HfW3Cl10 (C2/m), gap: G0W0, wavelength: 589, thickness: 500; r2SCAN with spin-orbit coupling, by independent particles and with the shift to G0W0's gap, at long wavelengths; long-wave refractive index by independent particles with spin-orbit coupling 2.02; long-wave birefringence by independent particles with spin-orbit coupling 0.013